Compound, System, Theory, Remark, Result
melt-quenched amorphous InGaZnO4 (quench rate 3 K/ps), "Ga atom (with a share of the trapped electrons; neighbours O at 1.85, 1.93 and 2.03 Å; nearest metal Ga at 2.54 Å; 1.59 Å from the defect) at an O vacancy with one H 2.2 Å away (charge -1; as H on metal; the missing O was bonded to 2 Ga and 1 Zn; the metals nearest to the vacant site are Ga at 1.6 Å, Ga at 1.6 Å, Zn at 2.1 Å, Ga at 3.2 Å and Zn at 3.4 Å)", r2SCAN ΔSCF, "not checked against measurements; a learned potential made the glass; metals trap two of the electrons, and in HSE06 such forms are almost never as stable as charge +1; without the cell's charged background, about 0.2 eV higher per unit of positive charge", "Ga 2p chemical shift in binding energy, referenced to the average of all Ga sites in the defect-free film -0.18 eV"
amorphous indium-gallium oxide (2:1 In:Ga), "Ga atom (with a share of the trapped electrons; neighbours O at 1.86, 1.88 and 1.89 Å; nearest metal In at 2.86 Å; 1.56 Å from the defect) at an O vacancy (charge 0; the missing O was bonded to 2 In and 1 Ga; nearest metals Ga at 1.6 Å, In at 1.9 Å, In at 2.6 Å, Ga at 3.1 Å and In at 3.6 Å)", HSE06 ΔSCF on r2SCAN geometries, not checked against measurements; a learned potential made the glass, "Ga 2p chemical shift in binding energy, referenced to the average of all Ga sites in the defect-free film -0.56 eV"
pseudomorphic Al0.25Ga0.75N on GaN(0001), Ga atom (bonded to 3 N at 1.97 to 2.10 Å and 1 Ga at 2.67 Å; 1.8 Å from the defect's centre; 3.9 Å into the GaN from the interface at the N face (000-1) of GaN) at an N vacancy (charge -1; 3.6 Å into the GaN from the interface at the N face (000-1) of GaN) in a stack, r2SCAN ΔSCF on HSE06 geometries, atoms' shifts narrowly missed their lab check; one small model of the interface; the alloy is an ordered stand-in, Ga 2p core-level shift relative to the same atom in the defect-free structure -0.82 eV
amorphous indium-gallium oxide (1:5 In:Ga), "Ga atom (neighbours O at 1.81, 1.83, 1.84 and 1.86 Å; nearest metal Ga at 3.01 Å; 2.16 Å from the defect) at interstitial H (charge +1; as a hydroxyl; nearest metals Ga at 2.2 Å, Ga at 2.5 Å, In at 2.6 Å, Ga at 2.8 Å and Ga at 3.0 Å)", r2SCAN ΔSCF, "not checked against measurements; a learned potential made the glass; without the cell's charged background, about 0.2 eV higher per unit of positive charge", "Ga 2p chemical shift in binding energy, referenced to the average of all Ga sites in the defect-free film 0.01 eV"